lithium aluminum chromium oxide (Li4AlCr3O8) (P2/m, monoclinic) / r2SCAN+U / ΔEf: -2.57 eV per atom
potassium copper neptunium sulfide (K2Cu2NpS4) (C2/m, monoclinic) / r²SCAN / ΔEf: -1.34 eV per atom
intermetallic W2CrRh9 (P4/mmm, tetragonal) / r²SCAN / ΔEf: -0.22 eV per atom
Ba2SnN2 (Cmce) / r²SCAN / ΔEf: -0.61 eV per atom
intermetallic Ni5Zn2Al (I4/mmm, tetragonal) / r²SCAN / ΔEf: -0.31 eV per atom
C5H8O3 (C2/c, monoclinic) / r2SCAN+rVV10 / ΔEf: -0.49 eV per atom
Ta2Nb5Co6 (R-3m) / r²SCAN / ΔEf: -0.10 eV per atom
titanium vanadium indium carbide (TiVInC) (P-6m2, hexagonal) / r²SCAN / ΔEf: -0.61 eV per atom
intermetallic ZrTiW (Imma, orthorhombic) / r²SCAN / ΔEf: 0.02 eV per atom
La8Nb7O22 (Ccc2) / r²SCAN / ΔEf: -3.25 eV per atom
rubidium indium plutonium bromide (RbIn2PuBr6) (R3, rhombohedral) / r2SCAN+U / ΔEf: -1.49 eV per atom
cesium calcium fluoride (Cs3CaF7) (Cm, monoclinic) / r²SCAN / ΔEf: -2.73 eV per atom
C12H13N7O3 (P-1, triclinic) / r2SCAN+rVV10 / ΔEf: -0.24 eV per atom
iron gallium antimonide (Fe4GaSb12) (Im-3, cubic) / r²SCAN / ΔEf: 0.07 eV per atom
CaLaMnMoO6 (Pc) / r2SCAN+U / ΔEf: -2.81 eV per atom
rubidium potassium holmium fluoride (Rb2KHoF6) (P2_1/c, monoclinic) / r²SCAN / ΔEf: -3.60 eV per atom
CuMnTeSe (R3m, rhombohedral) / r2SCAN+rVV10 / ΔEf: -0.42 eV per atom
Tc2O3F3 (R-3, rhombohedral) / r²SCAN / ΔEf: -1.99 eV per atom
sodium yttrium uranium sulfide (Na4Y3US8) (R-3m, rhombohedral) / r²SCAN / ΔEf: -2.04 eV per atom
cesium silver gallium fluoride (CsAg2GaF6) (R-3, rhombohedral) / r²SCAN / ΔEf: -2.25 eV per atom
W2Ru5ZnB2 (P4/mbm) / r²SCAN / ΔEf: -0.24 eV per atom
intermetallic Y6Ag5Bi (Immm, orthorhombic) / r²SCAN / ΔEf: -0.40 eV per atom
La4ZnAl3 (R-3m) / r²SCAN / ΔEf: -0.37 eV per atom
intermetallic Ba2Cu2Ga (Immm, orthorhombic) / r²SCAN / ΔEf: -0.17 eV per atom
lead gallium iodide (Pb3Ga2I8) (C2/m, monoclinic) / r2SCAN+rVV10 / ΔEf: -0.55 eV per atom
neodymium platinum germanide (NdPt2Ge2) (P4/nmm, tetragonal) / r²SCAN / ΔEf: -1.00 eV per atom
samarium magnesium germanide (Sm4Mg7Ge6) (C2/m, monoclinic) / r²SCAN / ΔEf: -0.64 eV per atom
rubidium copper bromide (Rb2Cu3Br8) (P-1, triclinic) / r2SCAN+rVV10 / ΔEf: -0.89 eV per atom
yttrium scandium palladium oxide (Y2ScPdO) (P4/mmm, tetragonal) / r²SCAN / ΔEf: -1.57 eV per atom
Ba3Au4Bi2 (C2/m) / r2SCAN+rVV10 / ΔEf: -0.82 eV per atom
Cs4PdAs2S8 (P-1, triclinic) / r2SCAN+rVV10 / ΔEf: -0.89 eV per atom
CsTl2F7 (Cmmm) / r²SCAN / ΔEf: -2.26 eV per atom